{"formula": "BeZn4S4Te", "sg": "No. 160", "xc": "r2SCAN+rVV10", "E_f [eV atom⁻¹]": -0.88}